Computed values

## Ge1 Ru3 Sc1 (P2/m)
r2SCAN meta-GGA results
volume: 15.2 Å³/atom

## Li2Ca2NdYF12 (P3)
r2SCAN0 results
volume: 11.5 Å³/atom

## Sr3 Te5 W1 (P1̄)
r2SCAN meta-GGA results
volume: 34.7 Å³/atom

## Ga1 O2 Sc1 (P3̄)
r2SCAN meta-GGA results
volume: 12.9 Å³/atom

## Co1 Pd11 Sc1 Ti3 (Amm2)
r2SCAN meta-GGA results
volume: 14.8 Å³/atom

## Ag3 S6 Sn2 Zn3 (I4̄3m)
r2SCAN+rVV10 results
volume: 20.6 Å³/atom

## Ca3 Se2 Te1 (C2/m)
r2SCAN meta-GGA results
volume: 28.2 Å³/atom

## B1 Co6 (Pbcm)
r2SCAN meta-GGA results
volume: 9.9 Å³/atom